First-principles data

HSE06 on r²SCAN geometries gives 1/3[2-1-10](0001) slip in SiC (silicon carbide) in P63mc, hexagonal (4H, shuffle-set plane, n-type with a carrier concentration of 2×10²⁰ cm⁻³) (remark: not checked against measurements) an unstable SFE with out-of-plane relaxation only of 4270 mJ/m². DFT (r2SCAN) gives 1/2[1-10](111) slip in InP (indium phosphide) in F-43m, cubic (shuffle-set slip, in-plane biaxial strain of +2% (positive = tensile)) (remark: not checked against measurements) an unstable SFE with out-of-plane relaxation only of 1065 mJ/m², a u_max/u_slip on the γ-line, with relaxation only perpendicular to the slip plane of 0.5 and a theoretical shear strength from the maximum slope of the γ-surface slip path, with relaxation only perpendicular to the slip plane of 8.41 GPa. PBEsol on r²SCAN geometries gives 1/2[1-10](111) slip in AuCu3 in Pm-3m, cubic (cut between adjacent atomic planes with a spacing of 2.16 Å) (remark: not checked against measurements) an unstable SFE with out-of-plane relaxation only of 555 mJ/m² and a generalized stacking fault energy (GSFE) at the end of the slip path, relaxed only normal to the fault plane of 138 mJ/m². PBEsol on r²SCAN geometries predicts that 1/3[-12-10](10-10) slip in BN (boron nitride) in P63mc, hexagonal (cut between adjacent atomic planes with a spacing of 1.47 Å) (remark: not checked against measurements; the true top may lie between two points) has an unstable SFE with both in-plane and out-of-plane relaxation of 4376 mJ/m². DFT (r2SCAN) gives 1/3[2-1-10](0001) slip in Ti (titanium) in P63/mmc, hexagonal (remark: not checked against measurements; this method probably overstates the magnetism) an unstable SFE with out-of-plane relaxation only of 508 mJ/m², a u_max/u_slip on the γ-line, with relaxation only perpendicular to the slip plane of 0.5 and a theoretical shear strength from the maximum slope of the γ-surface slip path, with relaxation only perpendicular to the slip plane of 6.97 GPa. RPBE on r²SCAN geometries predicts that 1/2[1-11](110) slip in V (vanadium) in Im-3m, cubic (remark: not checked against measurements) has an unstable SFE with out-of-plane relaxation only of 669 mJ/m². PBEsol on r²SCAN geometries predicts that 1/2[1-10](110) slip in TiC (titanium carbide) in Fm-3m, cubic (2% in-plane biaxial compression) (remark: not checked against measurements) has an unstable SFE with out-of-plane relaxation only of 2807 mJ/m². LDA on r²SCAN geometries gives 1/2[1-10](111) slip in PdCu3 in Pm-3m, cubic (cut between adjacent atomic planes with a spacing of 2.12 Å) (remark: not checked against measurements) an unstable SFE with out-of-plane relaxation only of 637 mJ/m² and a generalized stacking fault energy (GSFE) at the end of the slip path, relaxed only normal to the fault plane of 45.3 mJ/m². PBEsol on r²SCAN geometries gives 1/6[11-2](111) slip in ZnS (zinc sulfide) in F-43m, cubic (twinning-type slip in the glide set, adjacent to an intrinsic stacking fault) (remark: not checked against measurements) a γus (normal relaxation only, referenced to perfect crystal) of 812 mJ/m² and a γ at the end point of the slip curve, zero at the perfect crystal, atoms relaxed only perpendicular to the slip plane of 11.7 mJ/m². RPBE on r²SCAN geometries gives 1/2[110](001) slip in TiPt3 in Pm-3m, cubic (cut between adjacent atomic planes with a spacing of 1.96 Å) (remark: not checked against measurements) an unstable SFE with out-of-plane relaxation only of 837 mJ/m² and a generalized stacking fault energy (GSFE) at the end of the slip path, relaxed only normal to the fault plane of -21.9 mJ/m². LDA on r²SCAN geometries predicts that 1/2[1-10](111) slip in BAs (boron arsenide) in F-43m, cubic (glide-type plane, not shuffle) (remark: not checked against measurements) has an unstable SFE with out-of-plane relaxation only of 6183 mJ/m². RPBE on r²SCAN geometries gives 1/2[1-11](110) slip in WSi2 (tungsten disilicide) in I4/mmm, tetragonal (interplanar spacing at the slip plane 2.20 Å, 3% compressive strain normal to the slip plane, work against the constant normal stress included) (remark: not checked against measurements) an unstable SFE with both in-plane and out-of-plane relaxation of 2080 mJ/m². PBEsol on r²SCAN geometries predicts that 1/3[-1-123](11-22) slip in AlN (aluminum nitride) in P63mc, hexagonal (cut between adjacent atomic planes with a spacing of 1.01 Å) (remark: not checked against measurements) has an unstable SFE with both in-plane and out-of-plane relaxation of 3606 mJ/m². LDA on r²SCAN geometries gives 1/2[1-10](111) slip in AlAs (aluminum arsenide) in F-43m, cubic (shuffle set, n = 10×10²⁰ cm⁻³) (remark: not checked against measurements) an unstable SFE with both in-plane and out-of-plane relaxation of 789 mJ/m². PBEsol on r²SCAN geometries predicts that slip by 1/3[2-1-10] on (0001) in Cd in P63/mmc (remark: not checked against measurements; the true top may lie between two points) has an unstable SFE with both in-plane and out-of-plane relaxation of 73.3 mJ/m². HSE06 on r²SCAN geometries predicts that 1/6[11-2](111) slip in CdTe (cadmium telluride) in F-43m, cubic (slip between the narrowly spaced planes (glide set), 2×10²⁰ conduction electrons per cubic centimetre) (remark: not checked against measurements) has an unstable SFE with out-of-plane relaxation only of 492 mJ/m² and a generalized stacking fault energy (GSFE) at the end of the slip path, relaxed only normal to the fault plane of 10.6 mJ/m². LDA on r²SCAN geometries gives 1/2[11-1](112) slip in AlIr in Pm-3m, cubic (remark: not checked against measurements; the energy rises all the way to the end) an unstable SFE with out-of-plane relaxation only of 1624 mJ/m². LDA on r²SCAN geometries gives 1/6[11-2](111) slip in Si (silicon) in Fd-3m, cubic (glide set, p = 2×10²⁰ cm⁻³) (remark: not checked against measurements) an unstable SFE with out-of-plane relaxation only of 1735 mJ/m² and a generalized stacking fault energy (GSFE) at the end of the slip path, relaxed only normal to the fault plane of 32.2 mJ/m². RPBE on r²SCAN geometries gives slip by [010] on (001) in PtSi in Pnma (between atomic planes 0.98 Å apart, axes b < a < c) (remark: not checked against measurements) an unstable SFE with out-of-plane relaxation only of 1403 mJ/m². PBEsol on r²SCAN geometries gives 1/3[11-20](0001) slip in MoC (molybdenum monocarbide) in P-6m2, hexagonal (remark: not checked against measurements) an unstable SFE with both in-plane and out-of-plane relaxation of 2231 mJ/m². PBEsol on r²SCAN geometries predicts that slip by [100] on (001) in CoSi2 in Fm-3m (between atomic planes 1.30 Å apart, under 2% tensile biaxial strain in the plane) (remark: not checked against measurements) has an unstable SFE with both in-plane and out-of-plane relaxation of 1762 mJ/m². PBEsol on r²SCAN geometries predicts that 1/6[11-2](111) slip in TiAl (titanium aluminide) in P4/mmm, tetragonal (εzz = −3% (z ∥ plane normal), enthalpy at the corresponding fixed σzz) (remark: not checked against measurements) has an unstable SFE with out-of-plane relaxation only of 404 mJ/m² and a generalized stacking fault energy (GSFE) at the end of the slip path, relaxed only normal to the fault plane of 163 mJ/m². LDA on r²SCAN geometries predicts that slip by 1/3[1-100] on (0001) in InN in P63mc (in the glide set, with 2×10²⁰ free electrons per cm³) (remark: not checked against measurements) has an unstable SFE with out-of-plane relaxation only of 1486 mJ/m² and a generalized stacking fault energy (GSFE) at the end of the slip path, relaxed only normal to the fault plane of 67.4 mJ/m². LDA on r²SCAN geometries gives glide by [100] on the (010) slip plane of TaP (tantalum phosphide) in I41md, tetragonal (cut between adjacent atomic planes with a spacing of 1.66 Å) (remark: not checked against measurements) an unstable SFE with out-of-plane relaxation only of 2988 mJ/m².